Relaxed structures from a DFT study of a Si vacancy near the interface of HfO2/SiO2 on Si(110)

They can include metastable forms and reference structures, such as a clean host or a free molecule. Learned potentials proposed many of the starting structures, and made any amorphous part.

A periodic cell (H4Hf34O130Si121, charge -4), relaxed in r2SCAN:
289
Lattice="10.8885 0 0 0 11.549 0 -0.6497 0.8591 35.8661" pbc="T T T"
Si 2.412 5.863 0.208
Si 8.026 6.01 0.319
Si 6.721 7.985 0.298
Si 2.556 9.881 0.276
Si 6.76 3.973 0.384
Si 1.188 7.923 0.351
Si 7.915 10.052 0.37
Si 6.5 0.392 0.543
Si 2.591 2.146 0.509
Si 1.23 0.237 0.593
Si 8.104 2.066 0.556
Si 1.111 3.955 0.572
Si 3.941 5.96 2.12
Si 5.313 7.911 2.219
Si 3.897 9.801 2.241
Si 5.375 4.057 2.323
Si 9.33 5.998 2.318
Si 10.735 7.926 2.316
Si 9.332 9.862 2.299
Si 5.195 0.21 2.424
Si 3.935 2.18 2.414
Si 10.767 0.186 2.487
Si 9.437 2.112 2.453
Si 10.697 4.07 2.483
Si 2.593 5.994 4.151
Si 1.201 7.911 4.249
Si 6.574 7.921 4.233
Si 2.597 9.812 4.224
Si 7.994 9.805 4.244
Si 1.242 0.171 4.346
Si 6.657 0.189 4.276
Si 2.555 2.142 4.318
Si 8.054 2.086 4.344
Si 1.221 4.081 4.34
Si 6.694 4.051 4.287
Si 7.991 6.009 4.263
Si 3.92 6.025 6.138
Si 5.264 0.197 6.159
Si 3.941 2.149 6.223
Si 5.284 4.079 6.171
Si 9.385 5.955 6.163
Si 10.748 7.868 6.2
Si 5.17 8.018 6.152
Si 9.396 9.801 6.15
Si 9.517 1.987 6.251
Si 10.749 4.014 6.269
Si 3.731 9.957 6.296
Si 0.075 11.565 6.372
Si 7.981 5.989 8.048
Si 6.585 7.915 8.026
Si 1.863 10.751 8.044
Si 2.522 1.871 8.085
Si 8.059 2.081 8.108
Si 1.309 3.983 8.142
Si 6.684 4.027 8.072
Si 2.522 6.057 8.069
Si 1.282 8.175 8.06
Si 8.001 9.8 8.074
Si 6.638 11.738 8.076
Si 0.051 11.553 9.662
Si 9.562 1.975 9.939
Si 9.443 5.956 9.893
Si -0.122 7.885 9.928
Si 5.151 7.998 9.896
Si 3.726 9.962 9.875
Si 3.909 2.147 9.978
Si -0.129 4.012 10.027
Si 5.321 4.036 10
Si 3.932 5.969 9.989
Si 9.4 9.807 9.986
Si 5.263 11.747 9.996
Si 6.671 7.883 11.699
Si 1.125 11.704 11.698
Si 2.395 2.14 11.826
Si 6.899 3.982 11.786
Si 8.085 5.989 11.763
Si 1.272 7.862 11.842
Si 6.704 11.767 11.848
Si 8.207 2.014 11.909
Si 2.548 9.845 11.941
Si 8.034 9.804 11.92
Si 2.575 5.929 11.961
Si 1.062 4.05 12.095
Si 5.412 4.046 13.53
Si 5.176 0.408 13.599
Si 3.846 2.309 13.591
Si 5.401 7.977 13.623
Si -0.049 7.765 13.743
Si 4.113 9.89 13.7
Si -0.1 11.675 13.658
Si 4.105 5.967 13.774
Si 9.3 5.983 13.768
Si 9.502 9.658 13.803
Si 9.281 1.873 14.057
Si 10.48 3.978 14.118
O 1.261 11.787 14.655
H 5.841 0.651 14.886
H 8.333 6.194 14.886
O 6.401 8.305 14.899
O 3.3 2.75 15.134
O 5.648 3.917 15.218
O 0.836 7.8 15.178
O 8.296 1.433 15.348
O 3.532 5.448 15.28
O 8.806 9.292 15.28
O 3.919 9.666 15.352
O 0.28 4.218 15.65
Si 4.116 4.004 15.848
Si 7.311 9.178 15.89
O 6.897 10.738 16.109
Si 1.281 11.505 16.227
O 0.437 10.139 16.445
Si 7.682 0.545 16.57
Si 0.932 8.601 16.562
Si 3.477 9.869 16.858
O 2.73 11.311 16.911
O 0.575 1.155 16.989
Si -0.086 4.472 17.187
O 2.439 8.646 17.164
O 7.197 8.409 17.301
O 4.034 3.906 17.446
O 9.443 5.349 17.366
O 6.623 1.411 17.46
O 8.858 11.619 17.596
O -0.017 7.973 17.688
O 10.455 3.14 18.04
O 1.101 5.214 18.013
O 4.559 9.866 18.067
Si 0.518 1.899 18.394
O 7.08 5.833 18.622
Si 8.668 5.709 18.713
Si 6.547 1.759 19.048
O 1.967 2.291 19.03
Hf 6.862 7.884 19.132
O 9.005 7.286 19.163
Si 10.508 7.952 19.238
O 7.361 3.106 19.364
Hf 3.738 3.591 19.38
Hf 9.156 11.099 19.452
O -0.07 0.969 19.619
O 5.031 1.992 19.6
Si 1.299 5.492 19.619
O 4.766 7.824 19.603
Si 4.221 9.403 19.603
O 7.758 9.568 19.785
O 7.293 0.547 19.888
O 2.875 5.532 19.889
O 0.607 6.929 20.001
O 10.41 9.394 19.973
O 9.014 4.952 20.106
O 2.725 9.733 20.062
O 0.606 4.325 20.501
O 5.063 4.756 20.473
Hf 7.009 4.481 20.74
O 5.234 10.016 20.699
O 6.709 6.677 20.997
Hf 1.664 1.455 21.067
O 3.07 2.889 21.199
Hf 4.461 6.582 21.362
Hf 6.92 10.7 21.51
O 9.045 11.261 21.504
O 3.191 11.944 21.711
Hf 10.114 4.65 21.927
O 3.066 7.938 21.966
O 0.723 11.177 21.991
O 6.381 3.042 22.091
O 9.556 7.392 22.087
Hf 2.483 9.971 22.074
Hf 9.982 9.401 22.206
Hf 4.571 2.024 22.293
O 7.81 9.16 22.528
O 8.088 4.986 22.557
O 5.804 11.919 22.57
O 9.476 2.837 22.656
O 3.375 5.596 22.793
Hf 7.722 7.097 22.777
O 1.055 2.115 22.857
O 0.936 8.769 22.921
O 0.525 5.53 23.02
O 5.593 7.404 23.075
Hf 10.176 0.85 23.221
Hf 1.785 6.988 23.432
Hf 7.603 2.873 23.728
O 3.758 9.994 23.724
O 3.649 3.061 23.857
O 9.775 10.459 23.876
O 8.284 0.973 23.954
O 5.921 4.772 24.461
Hf 4.869 11.671 24.491
Hf 3.963 4.936 24.58
Hf 4.927 8.52 24.588
O 6.316 10.091 24.589
O 5.991 1.912 24.697
Hf 1.882 2.352 24.774
O 8.308 6.762 24.751
O 3.313 7.161 24.826
O 0.16 1.146 25.031
O 3.066 0.8 25.309
O 1.994 4.357 25.34
O 0.644 6.858 25.37
Hf 8.255 10.584 25.371
O 7.899 3.538 25.632
Hf 7.117 5.469 25.994
O 5.84 7.123 26.013
O 9.701 9.268 26.031
Hf 9.757 7.385 26.11
O 8.84 12.049 26.512
O 4.485 9.293 26.58
O 5.245 11.888 26.615
Hf 6.34 2.367 26.676
O 3.827 5.488 26.698
Hf 1.676 5.733 26.838
O 1.543 2.088 26.92
O 7.347 9.867 27.055
Hf -0.153 12.098 27.06
O 4.319 2.623 27.188
O 8.54 6.184 27.334
Hf 3.212 0.832 27.406
O 6.163 4.315 27.373
O 1.695 10.868 27.401
Hf 4.426 7.405 27.454
O 0.081 4.69 27.59
O 2.416 7.624 27.616
Hf 5.702 10.263 27.875
O -0.14 7.421 27.982
Hf 1.075 9.078 28.268
Hf 4.35 4.24 28.421
O -0.477 1.779 28.514
O 6.785 1.757 28.484
O 2.405 4.599 28.513
O 10.335 10.469 28.491
Hf 0.989 3.072 28.723
O 5.332 8.564 28.938
Hf 9.722 5.719 28.976
O 4.875 6.115 29.03
O 4.273 11.485 29.009
O 2.583 1.864 29.294
O 7.992 11.377 29.601
O 8.194 4.696 29.753
Si 9.435 10.686 29.826
Si 7.272 1.244 29.922
O 0.137 4.391 30.143
O 1.67 8.996 30.09
O 4.639 3.345 30.32
O 9.07 9.24 30.355
Hf 4.068 1.18 30.586
O 8.307 2.255 30.621
O 9.709 6.818 30.633
Hf 5.317 7.266 30.633
O 6.004 0.982 30.883
O -0.545 11.513 30.87
Si 8.128 3.799 31.087
O 7.178 7.549 31.09
Si 8.735 7.944 31.231
O 3.943 8.443 31.362
Si 2.347 8.511 31.496
O 0.374 2.346 31.611
Si 0.011 3.934 31.709
Si 5.144 4.086 31.727
O 4.783 5.637 31.708
O 6.744 3.942 31.898
O 1.775 7.051 31.902
Si -0.268 0.929 32.12
O 9.35 4.13 32.125
O 3.27 11.78 32.107
O 1.085 4.672 32.66
O 1.949 9.529 32.672
O 4.39 3.137 32.828
O 8.979 8.369 32.772
O 9.254 1.155 32.944
Si 2.251 11.049 33.137
O 0.836 11.816 33.072
Si 1.271 6.212 33.185
O -0.208 6.636 33.636
Si 9.575 7.701 34.104
Si 8.971 1.177 34.535
Si 4.35 3.08 34.471
O 2.257 6.428 34.466
O 2.726 10.978 34.687
O 2.806 3.079 34.946
O 8.421 6.905 34.898
O 8.192 11.351 34.915
O 5.05 1.711 34.998
O 8.16 2.519 34.951
O 5.117 4.431 34.961
O -0.605 8.846 34.997
H 5.175 8.812 34.965
O -0.477 1.267 35.218
H -0.467 4.642 35.282

A periodic cell (H4Hf34O130Si121, charge -3, net moment 1 μB), relaxed in r2SCAN:
289
Lattice="10.8885 0 0 0 11.549 0 -0.6497 0.8591 35.8661" pbc="T T T"
Si 2.458 5.851 0.224
Si 8.066 5.998 0.326
Si 6.776 7.984 0.332
Si 2.605 9.866 0.311
Si 6.811 3.955 0.414
Si 1.226 7.912 0.366
Si 7.968 10.049 0.424
Si 2.644 2.119 0.527
Si 6.548 0.38 0.575
Si 8.157 2.046 0.625
Si 1.169 3.931 0.588
Si 1.29 0.208 0.736
Si 3.998 5.956 2.142
Si 5.422 4.043 2.345
Si 9.386 5.975 2.31
Si 5.379 7.913 2.252
Si 10.764 7.923 2.325
Si 3.955 9.794 2.261
Si 3.986 2.167 2.424
Si 9.396 9.881 2.366
Si 5.251 0.202 2.459
Si 9.496 2.075 2.527
Si 10.738 4.044 2.487
Si -0.029 0.169 2.706
Si 2.606 5.982 4.142
Si 8.035 5.981 4.236
Si 6.707 7.921 4.226
Si 2.606 9.813 4.211
Si 6.721 0.176 4.31
Si 2.583 2.135 4.299
Si 6.75 4.018 4.3
Si 1.223 7.903 4.251
Si 8.134 2.064 4.43
Si 1.24 4.07 4.353
Si 8.132 9.835 4.362
Si 1.31 0.179 4.663
Si 5.303 4.056 6.149
Si 3.937 5.975 6.107
Si 9.381 5.976 6.148
Si 5.296 7.886 6.105
Si 3.942 9.798 6.139
Si 5.282 0.196 6.163
Si 3.943 2.147 6.191
Si 10.723 7.893 6.17
Si 10.715 4.05 6.251
Si 9.579 9.955 6.3
Si 9.603 1.968 6.361
Si 0.551 0.175 7.115
Si 2.363 1.963 7.926
Si 2.354 9.967 7.884
Si 7.983 5.972 8.038
Si 1.244 7.9 8.038
Si 6.609 7.88 8.027
Si 7.982 9.783 8.043
Si 8.005 2.133 8.095
Si 1.241 4.028 8.124
Si 6.636 4.045 8.066
Si 2.573 5.956 8.067
Si 6.644 11.74 8.069
Si 10.655 11.721 9.534
Si 3.767 2.093 9.878
Si 9.407 5.98 9.893
Si -0.166 7.919 9.928
Si 5.17 7.918 9.886
Si 3.777 9.867 9.867
Si 5.202 11.748 9.932
Si 9.381 2.087 9.999
Si -0.179 4.044 10.034
Si 5.232 3.983 9.955
Si 3.903 5.927 10.015
Si 9.325 9.833 9.959
Si 1.052 11.72 11.52
Si 8.023 5.974 11.749
Si 6.647 7.879 11.711
Si 2.33 2.135 11.775
Si 6.783 3.989 11.768
Si 1.213 7.857 11.831
Si 6.596 11.759 11.83
Si 8.059 2.039 11.943
Si 7.977 9.819 11.9
Si 2.466 9.851 11.857
Si 2.518 5.93 11.963
Si 1.01 4.051 12.09
Si 5.316 4.062 13.51
Si -0.16 11.688 13.544
Si 5.091 0.407 13.601
Si 3.766 2.311 13.56
Si 5.345 7.99 13.615
Si 4.03 9.89 13.648
Si -0.126 7.768 13.72
Si 4.031 5.984 13.783
Si 9.236 5.971 13.754
Si 9.443 9.674 13.77
Si 9.213 1.874 14.029
Si 10.428 3.973 14.104
O 1.198 11.832 14.546
H 5.782 0.623 14.877
H 8.276 6.191 14.876
O 6.315 8.354 14.901
O 3.206 2.764 15.095
O 5.567 3.906 15.19
O 0.758 7.793 15.152
O 8.741 9.325 15.245
O 8.262 1.421 15.337
O 3.464 5.46 15.286
O 3.751 9.594 15.273
O 0.226 4.208 15.631
Si 4.04 4 15.828
Si 7.258 9.201 15.887
O 6.844 10.758 16.126
Si 1.241 11.537 16.122
O 0.391 10.172 16.326
Si 0.847 8.63 16.517
Si 7.65 0.556 16.577
Si 3.391 9.858 16.802
O 2.693 11.325 16.8
O 0.564 1.176 16.933
Si -0.12 4.47 17.174
O 2.336 8.666 17.16
O 7.17 8.415 17.288
O 3.982 3.882 17.424
O 9.411 5.347 17.362
O 6.598 1.433 17.464
O -0.128 8.048 17.644
O 8.837 11.629 17.585
O 10.445 3.136 18.032
O 1.074 5.226 17.975
O 4.482 9.855 18.001
Si 0.517 1.893 18.358
O 7.053 5.846 18.619
Si 8.641 5.716 18.71
O 1.957 2.287 19.012
Si 6.532 1.78 19.053
Hf 6.847 7.898 19.127
O 8.978 7.291 19.166
Si 10.473 7.979 19.21
O 7.339 3.132 19.354
Hf 3.708 3.612 19.366
Hf 9.15 11.114 19.442
O -0.065 0.954 19.582
O 5.021 2.011 19.635
Si 1.28 5.516 19.579
O 4.752 7.849 19.596
Si 4.199 9.426 19.561
O 2.857 5.54 19.85
O 7.753 9.584 19.765
O 7.292 0.573 19.884
O 0.604 6.964 19.936
O 10.393 9.41 19.966
O 8.99 4.962 20.103
O 2.715 9.753 20.062
O 0.585 4.362 20.476
O 5.039 4.766 20.474
O 5.238 10.071 20.616
Hf 6.988 4.499 20.739
O 6.691 6.69 20.994
Hf 1.645 1.45 21.058
O 3.047 2.899 21.18
Hf 4.458 6.603 21.362
Hf 6.912 10.714 21.484
O 9.034 11.275 21.494
O 3.182 11.958 21.71
Hf 10.104 4.668 21.915
O 3.061 7.951 21.967
O 0.714 11.184 21.98
O 6.367 3.047 22.088
O 9.548 7.399 22.077
Hf 2.478 9.976 22.078
Hf 4.562 2.037 22.235
Hf 9.974 9.41 22.195
O 7.791 9.169 22.504
O 9.471 2.855 22.647
O 8.074 4.997 22.555
O 5.792 11.924 22.564
O 1.046 2.123 22.846
O 3.378 5.603 22.788
Hf 7.715 7.11 22.779
O 0.928 8.775 22.919
O 0.523 5.54 23.008
O 5.587 7.417 23.074
Hf 10.164 0.862 23.226
Hf 1.779 6.993 23.435
Hf 7.603 2.905 23.728
O 3.771 10.013 23.718
O 3.658 3.043 23.828
O 9.754 10.465 23.865
O 8.284 1.002 23.96
O 5.935 4.769 24.456
Hf 4.917 11.692 24.499
Hf 3.973 4.928 24.568
Hf 4.913 8.524 24.593
O 6.31 10.106 24.604
O 6.006 1.922 24.712
Hf 1.884 2.351 24.77
O 8.315 6.791 24.751
O 3.316 7.16 24.823
O 0.171 1.14 25.027
O 3.096 0.813 25.289
O 2.012 4.351 25.329
O 0.652 6.857 25.368
Hf 8.267 10.587 25.393
O 7.916 3.55 25.631
Hf 7.129 5.483 25.996
O 5.845 7.126 26.009
O 9.735 9.293 26.043
Hf 9.772 7.404 26.117
O 8.853 12.054 26.522
O 4.491 9.288 26.587
O 5.271 11.881 26.614
Hf 6.374 2.376 26.692
O 3.845 5.482 26.689
Hf 1.695 5.731 26.835
O 1.561 2.084 26.913
O 7.362 9.851 27.06
Hf -0.133 12.093 27.069
O 4.351 2.619 27.192
O 8.56 6.188 27.33
Hf 3.234 0.834 27.402
O 6.183 4.324 27.376
O 1.717 10.869 27.398
Hf 4.44 7.395 27.463
O 0.103 4.69 27.591
O 2.432 7.615 27.621
Hf 5.713 10.251 27.883
O -0.125 7.431 27.983
Hf 1.098 9.081 28.282
Hf 4.37 4.234 28.431
O -0.452 1.777 28.519
O 6.818 1.776 28.5
O 2.427 4.595 28.506
O -0.516 10.483 28.527
Hf 1.011 3.072 28.727
O 5.35 8.555 28.943
Hf 9.742 5.717 28.978
O 4.888 6.109 29.038
O 4.292 11.483 29.005
O 2.61 1.863 29.285
O 8.024 11.384 29.604
O 8.228 4.675 29.749
Si 7.3 1.246 29.935
Si 9.461 10.69 29.859
O 0.169 4.395 30.143
O 1.7 9 30.101
O 4.656 3.341 30.334
O 9.08 9.239 30.361
Hf 4.091 1.177 30.591
O 9.726 6.816 30.631
Hf 5.337 7.259 30.647
O 8.333 2.243 30.657
O 6.024 0.975 30.883
O -0.543 11.506 30.933
Si 8.16 3.796 31.097
O 7.198 7.542 31.108
Si 8.756 7.941 31.24
O 3.972 8.447 31.375
Si 2.376 8.523 31.513
O 0.403 2.348 31.61
Si 0.044 3.938 31.711
Si 5.171 4.082 31.741
O 4.799 5.632 31.72
O 6.773 3.954 31.899
O 1.802 7.066 31.923
O 9.384 4.138 32.128
O 3.306 11.791 32.127
Si -0.229 0.942 32.162
O 1.124 4.673 32.659
O 1.98 9.548 32.685
O 9.023 8.364 32.777
O 4.439 3.128 32.851
O 9.334 1.194 33.037
O 0.884 11.847 33.116
Si 1.306 6.209 33.198
Si 2.29 11.063 33.165
O -0.174 6.623 33.655
Si 9.613 7.696 34.111
Si 4.401 3.054 34.492
O 2.294 6.419 34.481
Si 9.024 1.16 34.622
O 2.758 10.981 34.719
O 8.451 6.905 34.9
O 8.211 11.338 34.946
O 5.108 1.689 35.023
O 8.228 2.515 35.028
O 2.853 3.036 34.961
O 5.168 4.4 34.996
O -0.561 8.836 35.009
H 5.233 8.843 34.997
H -0.4 4.624 35.29
O -0.475 1.179 35.406

A periodic cell (H4Hf34O130Si121, charge -3, net moment 1 μB), relaxed in r2SCAN:
289
Lattice="10.8885 0 0 0 11.549 0 -0.6497 0.8591 35.8661" pbc="T T T"
Si 2.402 5.832 0.225
Si 8.021 5.977 0.345
Si 6.716 7.958 0.338
Si 2.556 9.844 0.318
Si 6.758 3.935 0.433
Si 1.176 7.892 0.369
Si 7.91 10.026 0.403
Si 2.588 2.101 0.543
Si 6.494 0.362 0.573
Si 8.109 2.025 0.615
Si 1.115 3.91 0.587
Si 1.238 0.187 0.727
Si 3.927 5.928 2.141
Si 9.35 5.945 2.324
Si 5.303 7.88 2.254
Si 10.723 7.896 2.334
Si 3.884 9.778 2.293
Si 9.346 9.849 2.335
Si 5.346 4.02 2.354
Si 5.183 0.182 2.452
Si 3.904 2.135 2.472
Si 9.45 2.058 2.51
Si 10.705 4.018 2.501
Si 10.8 0.143 2.691
Si 2.574 5.951 4.163
Si 6.643 7.856 4.214
Si 6.64 0.16 4.304
Si 6.666 4.016 4.308
Si 8.014 5.946 4.258
Si 1.188 7.87 4.259
Si 2.568 9.776 4.283
Si 8.007 9.788 4.272
Si 2.532 2.102 4.398
Si 8.022 2.067 4.36
Si 1.204 4.041 4.373
Si 1.227 0.14 4.66
Si 3.912 5.947 6.128
Si 5.277 7.856 6.117
Si 5.244 0.171 6.189
Si 5.244 4.009 6.187
Si 9.384 5.934 6.174
Si 10.74 7.853 6.202
Si 3.927 9.762 6.205
Si 9.371 9.783 6.213
Si 9.426 2.023 6.29
Si 3.868 2.091 6.321
Si 10.733 4.003 6.298
Si -0.088 11.614 6.748
Si 6.596 7.849 8.042
Si 2.404 10.031 7.977
Si 7.964 2.139 8.12
Si 6.621 4.056 8.082
Si 2.553 5.945 8.079
Si 7.992 5.963 8.059
Si 1.305 7.943 8.053
Si 7.939 9.765 8.075
Si 6.626 11.735 8.083
Si 2.401 1.884 8.186
Si 1.29 3.973 8.172
Si -0.071 0.278 9.323
Si 9.442 6.011 9.901
Si 5.212 7.901 9.93
Si -0.131 7.951 9.912
Si 3.851 9.838 9.889
Si 9.428 9.914 9.878
Si 9.439 2.104 9.952
Si 3.889 2.157 9.977
Si 5.305 4.029 10.021
Si -0.155 4.076 10.042
Si 3.918 5.931 10.023
Si 5.237 11.75 9.977
Si 1.123 11.749 11.436
Si 6.736 7.897 11.711
Si 2.383 2.162 11.806
Si 6.874 4.016 11.795
Si 8.1 5.998 11.781
Si 1.247 7.879 11.823
Si 8.072 9.85 11.843
Si 2.511 9.865 11.848
Si 6.662 11.765 11.841
Si 8.126 2.042 11.917
Si 2.545 5.946 11.969
Si 1.043 4.064 12.098
Si 5.378 4.073 13.517
Si -0.102 11.702 13.484
Si 5.142 0.416 13.604
Si 3.818 2.325 13.584
Si 5.405 8.014 13.597
Si 4.071 9.902 13.641
Si -0.069 7.785 13.725
Si 9.504 9.692 13.739
Si 4.087 6.001 13.766
Si 9.301 5.993 13.781
Si 9.275 1.883 14.006
Si 10.476 3.985 14.113
O 1.246 11.843 14.504
H 5.81 0.625 14.894
H 8.331 6.217 14.894
O 6.353 8.373 14.901
O 3.272 2.785 15.121
O 5.626 3.938 15.199
O 0.818 7.811 15.154
O 8.773 9.371 15.207
O 8.322 1.412 15.309
O 3.524 5.489 15.276
O 3.798 9.588 15.267
O 0.273 4.206 15.642
Si 4.098 4.035 15.834
Si 7.305 9.223 15.874
O 6.882 10.774 16.137
Si 1.286 11.556 16.084
O 0.434 10.194 16.301
Si 0.89 8.655 16.515
Si 7.701 0.572 16.562
Si 3.433 9.878 16.789
O 2.74 11.347 16.761
O 0.612 1.194 16.904
Si -0.082 4.469 17.182
O 2.373 8.697 17.168
O 7.23 8.43 17.275
O 6.658 1.466 17.443
O 4.03 3.93 17.431
O 9.45 5.35 17.369
O -0.094 8.078 17.639
O 8.883 11.644 17.578
O 10.477 3.133 18.034
O 1.111 5.225 17.986
O 4.517 9.881 17.998
Si 0.554 1.888 18.34
O 7.084 5.854 18.611
Si 8.671 5.723 18.71
Si 6.566 1.795 19.035
O 1.989 2.291 19.005
Hf 6.875 7.907 19.108
O 9.008 7.3 19.159
Si 10.5 7.991 19.203
O 7.373 3.141 19.361
Hf 3.736 3.616 19.359
Hf 9.173 11.121 19.435
O -0.026 0.945 19.564
O 5.048 2.024 19.599
Si 1.307 5.525 19.588
O 4.778 7.864 19.585
Si 4.223 9.441 19.553
O 7.773 9.591 19.761
O 7.313 0.58 19.868
O 2.883 5.556 19.865
O 0.627 6.975 19.933
O 10.414 9.418 19.967
O 9.014 4.975 20.108
O 2.738 9.763 20.055
O 0.61 4.372 20.484
O 5.062 4.77 20.471
O 5.254 10.087 20.615
Hf 7.009 4.508 20.741
O 6.709 6.699 20.986
Hf 1.664 1.456 21.052
O 3.073 2.9 21.176
Hf 4.467 6.606 21.346
Hf 6.929 10.728 21.475
O 9.053 11.288 21.488
O 3.199 11.964 21.713
Hf 10.119 4.67 21.918
O 3.071 7.954 21.958
O 0.731 11.191 21.977
O 6.38 3.052 22.088
O 9.561 7.41 22.08
Hf 2.492 9.981 22.069
Hf 4.576 2.042 22.247
Hf 9.987 9.417 22.192
O 7.801 9.182 22.498
O 9.48 2.858 22.649
O 8.088 5.005 22.555
O 5.804 11.927 22.566
O 1.056 2.128 22.84
O 3.39 5.61 22.784
Hf 7.724 7.121 22.772
O 0.942 8.784 22.915
O 0.533 5.548 23.011
O 5.597 7.42 23.069
Hf 10.173 0.865 23.218
Hf 1.789 7.001 23.429
Hf 7.612 2.903 23.729
O 3.779 10.013 23.714
O 3.661 3.045 23.831
O 9.765 10.469 23.864
O 8.291 1.001 23.954
O 5.932 4.769 24.456
Hf 4.918 11.688 24.499
Hf 3.972 4.932 24.565
Hf 4.922 8.524 24.587
O 6.316 10.107 24.606
O 6.008 1.921 24.71
Hf 1.885 2.353 24.769
O 8.311 6.796 24.75
O 3.319 7.165 24.822
O 0.172 1.145 25.024
O 3.095 0.813 25.287
O 2.009 4.351 25.327
O 0.65 6.859 25.37
Hf 8.271 10.586 25.389
O 7.914 3.55 25.633
Hf 7.125 5.484 25.992
O 5.842 7.126 26.009
O 9.737 9.293 26.044
Hf 9.769 7.403 26.116
O 8.85 12.055 26.517
O 4.489 9.29 26.581
O 5.266 11.882 26.614
Hf 6.37 2.376 26.692
O 3.839 5.482 26.689
Hf 1.688 5.729 26.833
O 1.557 2.085 26.912
O 7.36 9.855 27.061
Hf -0.138 12.093 27.066
O 4.345 2.616 27.197
O 8.553 6.186 27.329
Hf 3.227 0.832 27.401
O 6.177 4.323 27.374
O 1.707 10.868 27.396
Hf 4.429 7.399 27.456
O 0.095 4.69 27.591
O 2.421 7.616 27.619
Hf 5.709 10.252 27.879
O -0.137 7.43 27.988
Hf 1.084 9.08 28.28
Hf 4.364 4.236 28.429
O -0.46 1.777 28.516
O 6.814 1.763 28.497
O 2.42 4.593 28.506
O 10.362 10.484 28.528
Hf 1.003 3.071 28.724
O 5.329 8.561 28.942
Hf 9.728 5.713 28.978
O 4.877 6.113 29.034
O 4.282 11.481 29.005
O 2.593 1.856 29.289
O 8.016 11.377 29.62
O 8.209 4.674 29.75
Si 7.287 1.239 29.938
Si 9.458 10.689 29.865
O 0.15 4.385 30.145
O 1.68 8.998 30.101
O 4.636 3.337 30.336
O 9.091 9.238 30.379
Hf 4.072 1.171 30.593
O 9.707 6.808 30.635
Hf 5.315 7.262 30.643
O 8.315 2.242 30.659
O 6.006 0.973 30.881
O -0.541 11.506 30.935
Si 8.136 3.794 31.097
O 7.179 7.55 31.085
Si 8.738 7.935 31.239
O 3.944 8.44 31.381
Si 2.349 8.523 31.516
O 0.383 2.347 31.629
Si 0.02 3.935 31.714
Si 5.146 4.08 31.743
O 4.782 5.631 31.717
O 6.748 3.946 31.902
O 1.763 7.072 31.933
O 9.359 4.137 32.129
O 3.286 11.792 32.141
Si -0.246 0.938 32.172
O 1.095 4.674 32.663
O 1.955 9.552 32.687
O 8.975 8.341 32.786
O 4.401 3.135 32.856
O 9.303 1.176 33.032
O 0.863 11.85 33.138
Si 1.268 6.209 33.203
Si 2.269 11.062 33.177
O -0.213 6.612 33.67
Si 9.563 7.677 34.121
Si 4.362 3.048 34.496
O 2.254 6.412 34.488
Si 8.965 1.139 34.609
O 2.728 10.964 34.736
O 8.401 6.885 34.913
O 8.138 11.32 34.917
O 5.069 1.679 35.016
O 8.168 2.495 35.012
O 2.821 3.026 34.992
O 5.128 4.393 35.003
O -0.62 8.821 35.021
H 5.185 8.798 34.993
H -0.468 4.597 35.301
O -0.547 1.148 35.417
